Calculated properties

Calculations on CdCu2O3 (Pmmn) (using the SrCu2O3 cell parameters) with PBEsol+DMFT yield a maximum long-time d-shell magnetic moment in the paramagnetic phase of 0.839 Bohr magnetons and a max. instantaneous d moment of 0.939 Bohr magnetons.
Calculations on FeCoAl2 (P4/mmm) with PBEsol+DMFT yield a maximum long-time d-shell magnetic moment in the paramagnetic phase of 0.475 Bohr magnetons, a max. instantaneous d moment of 1.671 Bohr magnetons and an effective mass enhancement of 1.571.
Calculations on CaNi2As2 (P4/nmm) (-4.5% biaxial strain in the (001) plane, other dimensions held) with PBEsol+DMFT yield a maximum long-time d-shell magnetic moment in the paramagnetic phase of 0.086 Bohr magnetons, a max. instantaneous d moment of 0.983 Bohr magnetons and an effective mass enhancement of 1.255.
With PBEsol+DMFT, we obtain for Ba2MnSe4 (Fmmm) (-3% uniaxial strain along [100], other dimensions held) (remark: not the ground state) a maximum long-time d-shell magnetic moment in the paramagnetic phase of 3.421 Bohr magnetons and a max. instantaneous d moment of 3.612 Bohr magnetons.
Calculations on Fe14CoCd (Cmmm) with PBEsol+DMFT yield a maximum long-time d-shell magnetic moment in the paramagnetic phase of 2.109 Bohr magnetons and a max. instantaneous d moment of 2.499 Bohr magnetons.
With PBEsol+DMFT, we obtain for HfZrIr2Co2In2 (P-4m2) (-1.6% isotropic strain within the (001) plane) a maximum long-time d-shell magnetic moment in the paramagnetic phase of 0.773 Bohr magnetons, a max. instantaneous d moment of 1.544 Bohr magnetons and an effective mass enhancement of 2.351.
With PBEsol+DMFT, we obtain for Cs2MnF2I4 (I4/mmm) a maximum long-time d-shell magnetic moment in the paramagnetic phase of 3.474 Bohr magnetons and a max. instantaneous d moment of 3.643 Bohr magnetons.
Calculations on FeRh4AuGa2 (P4/mmm) with PBEsol+DMFT yield a maximum long-time d-shell magnetic moment in the paramagnetic phase of 2.997 Bohr magnetons and a max. instantaneous d moment of 3.130 Bohr magnetons.
Calculations on RuTiTaO6 (P42nm) (-1% biaxial strain in the (001) plane) with PBEsol+DMFT yield a maximum long-time d-shell magnetic moment in the paramagnetic phase of 0.912 Bohr magnetons and a max. instantaneous d moment of 1.411 Bohr magnetons.
With PBEsol+DMFT, we obtain for ScHfIrCo (F-43m) (-1% biaxial strain in the (110) plane) a maximum long-time d-shell magnetic moment in the paramagnetic phase of 0.598 Bohr magnetons, a max. instantaneous d moment of 1.494 Bohr magnetons and an effective mass enhancement of 1.820.
Calculations on HfFe5 (F-43m) (-1% biaxial strain in the (001) plane) with PBEsol+DMFT yield a maximum long-time d-shell magnetic moment in the paramagnetic phase of 2.279 Bohr magnetons and a max. instantaneous d moment of 2.620 Bohr magnetons.
With PBEsol+DMFT, we obtain for Pt4CoAl5 (P4/mmm) (using the Rh4CoAl5 cell parameters) a maximum long-time d-shell magnetic moment in the paramagnetic phase of 0.321 Bohr magnetons, a max. instantaneous d moment of 1.312 Bohr magnetons and an effective mass enhancement of 1.239.
Calculations on CoPd5 (R32) with PBEsol+DMFT yield a maximum long-time d-shell magnetic moment in the paramagnetic phase of 1.926 Bohr magnetons and a max. instantaneous d moment of 2.046 Bohr magnetons.
Calculations on NiPbBr6 (R-3) with PBEsol+DMFT yield a maximum long-time d-shell magnetic moment in the paramagnetic phase of 0.057 Bohr magnetons and a max. instantaneous d moment of 1.087 Bohr magnetons.
Calculations on Mn2IrCo2PdAl2 (Pmmm) with PBEsol+DMFT yield a maximum long-time d-shell magnetic moment in the paramagnetic phase of 3.590 Bohr magnetons and a max. instantaneous d moment of 3.742 Bohr magnetons.
With PBEsol+DMFT, we obtain for NiTeBr (C2/m) a maximum long-time d-shell magnetic moment in the paramagnetic phase of 0.176 Bohr magnetons, a max. instantaneous d moment of 1.010 Bohr magnetons and an effective mass enhancement of 1.325.
With PBEsol+DMFT, we obtain for V2TiReS8 (Pmm2) a maximum long-time d-shell magnetic moment in the paramagnetic phase of 0.658 Bohr magnetons, a max. instantaneous d moment of 1.835 Bohr magnetons and an effective mass enhancement of 1.546.
Calculations on hcp Ru (P63/mmc) (-1.6% biaxial strain in the (0001) plane) with PBEsol+DMFT yield a maximum long-time d-shell magnetic moment in the paramagnetic phase of 0.069 Bohr magnetons, a max. instantaneous d moment of 1.578 Bohr magnetons and an effective mass enhancement of 1.179.
Calculations on Hf3V2O10 (R-3m) with PBEsol+DMFT yield a maximum long-time d-shell magnetic moment in the paramagnetic phase of 1.031 Bohr magnetons and a max. instantaneous d moment of 1.556 Bohr magnetons.
With PBEsol+DMFT, we obtain for BaLaPd2P2 (P-3m1) (-3.6% isotropic strain within the (0001) plane) a maximum long-time d-shell magnetic moment in the paramagnetic phase of 0.018 Bohr magnetons, a max. instantaneous d moment of 0.713 Bohr magnetons and an effective mass enhancement of 1.013.
Calculations on Sc4CoCu3 (P4/mmm) (-1.2% isotropic strain within the (001) plane) with PBEsol+DMFT yield a maximum long-time d-shell magnetic moment in the paramagnetic phase of 0.280 Bohr magnetons, a max. instantaneous d moment of 1.416 Bohr magnetons and an effective mass enhancement of 1.187.
With PBEsol+DMFT, we obtain for V3ZnN2 (P6_3/mmc) a maximum long-time d-shell magnetic moment in the paramagnetic phase of 0.320 Bohr magnetons, a max. instantaneous d moment of 1.859 Bohr magnetons and an effective mass enhancement of 1.381.
With PBEsol+DMFT, we obtain for A15 trivanadium silicide (Pm-3n) a maximum long-time d-shell magnetic moment in the paramagnetic phase of 0.299 Bohr magnetons, a max. instantaneous d moment of 1.873 Bohr magnetons and an effective mass enhancement of 1.304.
With PBEsol+DMFT, we obtain for Nb2W5 (R-3m) a maximum long-time d-shell magnetic moment in the paramagnetic phase of 0.054 Bohr magnetons, a max. instantaneous d moment of 1.702 Bohr magnetons and an effective mass enhancement of 1.021.
Calculations on Mn2PtPdNi2 (P4/mmm) (at 6 GPa) with PBEsol+DMFT yield a maximum long-time d-shell magnetic moment in the paramagnetic phase of 3.627 Bohr magnetons and a max. instantaneous d moment of 3.765 Bohr magnetons.
Calculations on Fe3PtNi4 (C2/m) (-3% biaxial strain in the (010) plane) with PBEsol+DMFT yield a maximum long-time d-shell magnetic moment in the paramagnetic phase of 2.296 Bohr magnetons and a max. instantaneous d moment of 2.615 Bohr magnetons.
Calculations on Fe3Sn2 (R-3m) (under uniaxial strain of +3% in the [0001] direction) with PBEsol+DMFT yield a maximum long-time d-shell magnetic moment in the paramagnetic phase of 1.571 Bohr magnetons, a max. instantaneous d moment of 2.207 Bohr magnetons and an effective mass enhancement of 3.901.
Calculations on V3Rh3Co2 (Immm) (pressurized to 8 GPa) with PBEsol+DMFT yield a maximum long-time d-shell magnetic moment in the paramagnetic phase of 0.602 Bohr magnetons, a max. instantaneous d moment of 1.924 Bohr magnetons and an effective mass enhancement of 1.452.
Calculations on MgRuNi2C (P4/mmm) with PBEsol+DMFT yield a maximum long-time d-shell magnetic moment in the paramagnetic phase of 0.080 Bohr magnetons, a max. instantaneous d moment of 1.433 Bohr magnetons and an effective mass enhancement of 1.339.
With PBEsol+DMFT, we obtain for TbMnSb2 (P4/nmm) (+2.4% biaxial strain in the (001) plane, other dimensions held) a maximum long-time d-shell magnetic moment in the paramagnetic phase of 3.494 Bohr magnetons and a max. instantaneous d moment of 3.640 Bohr magnetons.
With PBEsol+DMFT, we obtain for Co2Cu5Al (R-3m) (+1.5% uniaxial strain along [0001], other dimensions held) a maximum long-time d-shell magnetic moment in the paramagnetic phase of 0.994 Bohr magnetons, a max. instantaneous d moment of 1.658 Bohr magnetons and an effective mass enhancement of 2.662.
Calculations on Mn2Fe3Pt3 (R-3m) with PBEsol+DMFT (remark: not the ground state) yield a maximum long-time d-shell magnetic moment in the paramagnetic phase of 3.413 Bohr magnetons and a max. instantaneous d moment of 3.611 Bohr magnetons.